r2SCAN with half a core hole run on amorphous In-Ga-Zn-O (In:Ga:Zn = 1:1:4), O atom (neighbours Ga at 1.82 Å (which has 4 O), Zn at 1.94 Å (4 O), Zn at 2.08 Å (5 O)), quenched, defect-free, sample ID 1, 1 eV broadening applied, energy calibrant: measured ZnO peak (remark: such values missed their lab check; a learned potential made the glass) finished: rising-edge energy at 0.25 Mb in the O K-edge absorption spectrum = 531.92 eV, centre of gravity of the oxygen K-edge X-ray absorption spectrum over 528–548 eV = 538.87 eV, O K-edge NEXAFS peak position (1st of 2) = 536.3 eV, energy of the 2nd of 2 peaks in the O K-edge XANES = 542.4 eV
r2SCAN with half a core hole run on amorphous InGaZnO4 (cooled at 3 K/ps), O atom (neighbours Ga at 1.83 Å (which has 4 O), Zn at 1.92 Å (4 O), Zn at 1.93 Å (4 O)), defect-free, quenched sample 1, 1 eV broadening, energy scale calibrated to ZnO's measured peak (remark: such values missed their lab check; a learned potential made the glass) finished: rising-edge energy at 0.25 Mb in the O K-edge absorption spectrum = 532.69 eV, centre of gravity of the oxygen K-edge X-ray absorption spectrum over 528–548 eV = 538.90 eV, O K-edge NEXAFS peak position (1st of 2) = 536.7 eV, energy of the 2nd of 2 peaks in the O K-edge XANES = 546.4 eV
LAK with a full core hole on r2SCAN geometries run on amorphous In-Ga-Zn-O (In:Ga:Zn = 3:1:2), O atom (of a hydroxyl; neighbours Zn at 1.99 Å (which has 5 O), In at 2.21 Å (6 O), In at 2.45 Å (6 O); H at 0.967 Å; 0.97 Å from the defect) at interstitial H (charge +1; as a hydroxyl; nearest metals Zn at 2.5 Å, Ga at 2.5 Å, In at 2.6 Å, In at 2.8 Å and In at 2.9 Å), broadening of 1 eV, energy axis shifted so the ZnO peak matches experiment (remark: such values missed their lab check; a learned potential made the glass) finished: rising-edge energy at 0.25 Mb in the O K-edge absorption spectrum = 533.53 eV, centre of gravity of the oxygen K-edge X-ray absorption spectrum over 528–548 eV = 539.32 eV, O K-edge NEXAFS peak position (1st of 2) = 535.6 eV, energy of the 2nd of 2 peaks in the O K-edge XANES = 538.7 eV
r2SCAN with a full core hole run on amorphous In-Ga-Zn-O (In:Ga:Zn = 4:1:1), O atom (of a hydroxyl; neighbours Zn at 1.99 Å (which has 5 O), Ga at 2.07 Å (5 O), In at 2.24 Å (6 O); H at 1.025 Å; 1.03 Å from the defect) at interstitial H (charge +1; as a hydroxyl; nearest metals Zn at 2.3 Å, In at 2.6 Å, Ga at 2.7 Å, In at 2.7 Å and In at 2.9 Å), broadening of 1 eV, energy axis shifted so the ZnO peak matches experiment (remark: such values missed their lab check; a learned potential made the glass; includes a lasting rearrangement of the glass) finished: rising-edge energy at 0.25 Mb in the O K-edge absorption spectrum = 533.22 eV, centre of gravity of the oxygen K-edge X-ray absorption spectrum over 528–548 eV = 539.90 eV, O K-edge NEXAFS peak position (1st of 2) = 534.4 eV, energy of the 2nd of 2 peaks in the O K-edge XANES = 540.7 eV
r2SCAN with a full core hole run on amorphous In-Ga-Zn-O (In:Ga:Zn = 1:3:2), mean spectrum of 8 random O atoms, quenched, defect-free, sample ID 1, 1 eV broadening applied, energy calibrant: measured ZnO peak (remark: such values missed their lab check; a learned potential made the glass) finished: rising-edge energy at 0.25 Mb in the O K-edge absorption spectrum = 532.17 eV, centre of gravity of the oxygen K-edge X-ray absorption spectrum over 528–548 eV = 538.76 eV, O K-edge NEXAFS peak position (1st of 2) = 534.9 eV, energy of the 2nd of 2 peaks in the O K-edge XANES = 539.9 eV
LAK with a full core hole on r2SCAN geometries run on amorphous In-Ga-Zn oxide (In:Ga:Zn = 5:1:3), mean spectrum of 8 random O atoms, defect-free, quenched sample 4, 1 eV broadening, energy scale calibrated to ZnO's measured peak (remark: such values missed their lab check; a learned potential made the glass) finished: rising-edge energy at 0.25 Mb in the O K-edge absorption spectrum = 531.55 eV, centre of gravity of the oxygen K-edge X-ray absorption spectrum over 528–548 eV = 538.35 eV, O K-edge NEXAFS peak position (1st of 2) = 534.2 eV, energy of the 2nd of 2 peaks in the O K-edge XANES = 538.3 eV
r2SCAN with a full core hole run on amorphous In-Ga-Zn oxide (In:Ga:Zn = 1:3:6), O atom (neighbours Ga at 1.89 Å (which has 4 O), Ga at 1.90 Å (4 O), Ga at 1.91 Å (4 O)), defect-free, quenched sample 4, 1 eV broadening, energy scale calibrated to ZnO's measured peak (remark: such values missed their lab check; a learned potential made the glass) finished: rising-edge energy at 0.25 Mb in the O K-edge absorption spectrum = 533.02 eV, centre of gravity of the oxygen K-edge X-ray absorption spectrum over 528–548 eV = 538.61 eV, energy of the absorption maximum in the single-peaked O K-edge spectrum = 535.3 eV
r2SCAN with half a core hole run on Ga2O3 in the amorphous phase, O atom (neighbours Ga at 1.82 Å (which has 4 O), Ga at 1.90 Å (5 O), Ga at 1.97 Å (5 O)), quenched, defect-free, sample ID 3, 1 eV broadening applied, energy calibrant: measured ZnO peak (remark: such values missed their lab check; a learned potential made the glass) finished: rising-edge energy at 0.25 Mb in the O K-edge absorption spectrum = 532.81 eV, centre of gravity of the oxygen K-edge X-ray absorption spectrum over 528–548 eV = 539.43 eV, O K-edge NEXAFS peak position (1st of 3) = 534.8 eV, energy of the 2nd of 3 peaks in the O K-edge XANES = 538.4 eV, O K-edge photoabsorption peak location (no. 3 of 3) = 541.4 eV